With r2SCAN meta-GGA, we obtain for a (0001)-oriented surface of Ti2MoSi2N6 in P63/mmc an E_vac − EF of 4.86 eV.
Calculations on a (130)-oriented surface of BaCu4Te2 in Cmmm with DFT (PBEsol) yield an E_vac − EF of 3.58 eV.
Calculations on a (111)-oriented surface of Ta6AlSn in Pm-3 with DFT (PBEsol) yield an E_vac − EF of 3.96 eV.
Calculations on a (111)-oriented surface of TiTaRu2 in Fm-3m with DFT (PBEsol) yield an E_vac − EF of 3.76 eV.
With r2SCAN meta-GGA, we obtain for a (111)-oriented surface of CoPt in Pmma an E_vac − EF of 4.99 eV.
With r2SCAN meta-GGA, we obtain for the (01-13) surface of MgZr2N3 in P-3m1 an E_vac − EF of 2.93 eV.
With r2SCAN meta-GGA, we obtain for a (210)-oriented surface of ZrNb8 in I4/mmm an E_vac − EF of 3.87 eV.
With r2SCAN meta-GGA, we obtain for a (111)-oriented surface of Rh3In3Ge4 in Im-3m an E_vac − EF of 4.32 eV.